Computed values

r²SCAN run on monoclinic Ba₂RuO₅(OH) [Cm] finished: electrons per atom (filled shells, Ba 5p) = 5.9, band centre from the valence band top (filled shells, Ba 5p) = -11.11 eV, electrons per atom (filled shells, Ru 4d) = 5.3, band centre from the valence band top (filled shells, Ru 4d) = -5.69 eV, electrons per atom (filled shells, O 2p) = 4.9, band centre from the valence band top (filled shells, O 2p) = -2.77 eV
r2SCAN+rVV10 run on monoclinic Sb₂P₄O₁₃ [C2/c] finished: electrons per atom (filled shells, O 2p) = 5.0, band centre from the valence band top (filled shells, O 2p) = -3.43 eV
r2SCAN+rVV10 run on monoclinic C₂₄H₁₀N₂Na₂O₁₈Zn₄ [C2/m] finished: electrons per atom (filled shells, N 2p) = 3.6, band centre from the valence band top (filled shells, N 2p) = -3.91 eV, electrons per atom (filled shells, H 1s) = 0.6, band centre from the valence band top (filled shells, H 1s) = -5.51 eV
r²SCAN run on monoclinic Y₂CoSb [P2₁/m] finished: electrons per atom (filled shells, Sb 5p) = 3.9, band centre from the Fermi level (filled shells, Sb 5p) = -3.14 eV
r²SCAN run on cubic TiIrCuSn [F4̄3m] finished: electrons per atom (filled shells, Sn 5s) = 1.3, band centre from the valence band top (filled shells, Sn 5s) = -8.98 eV, electrons per atom (filled shells, Sn 5p) = 3.2, band centre from the valence band top (filled shells, Sn 5p) = -4.26 eV
r2SCAN+U+rVV10 run on triclinic MoC₄O₄F₆ [P1̄] finished: electrons per atom (filled shells, Mo 4d) = 4.4, band centre from the valence band top (filled shells, Mo 4d) = -1.40 eV, electrons per atom (filled shells, C 2p) = 1.5, band centre from the valence band top (filled shells, C 2p) = -7.85 eV, electrons per atom (filled shells, O 2p) = 4.6, band centre from the valence band top (filled shells, O 2p) = -4.70 eV
r²SCAN run on orthorhombic HfTi₃Sb₂ [Pmc2₁] finished: electrons per atom (filled shells, Hf 5d) = 3.3, band centre from the Fermi level (filled shells, Hf 5d) = -2.13 eV, electrons per atom (filled shells, Ti 3d) = 3.1, band centre from the Fermi level (filled shells, Ti 3d) = -1.32 eV, electrons per atom (filled shells, Sb 5s) = 1.5, band centre from the Fermi level (filled shells, Sb 5s) = -10.49 eV
r²SCAN run on rhombohedral Rb₆AmO₆ [R3̄] finished: electrons per atom (filled shells, O 2p) = 5.0, band centre from the valence band top (filled shells, O 2p) = -1.90 eV